compound & symmetry & case & method & remark & result \\
\hline
copper zirconium phosphide CuZrP$_2$ & P4/nmm & (100) surface, 7.1 Å thick film & BLYP & - & workfunction 4.05 eV \\
rubidium iridium oxide Rb$_4$IrO$_4$ & C2/m & (010) surface, 9.7 Å thick film & DFT-r2SCAN & doubtful: two programs disagree under PBEsol & net magnetic moment μ 0.33 μ_B/atom \\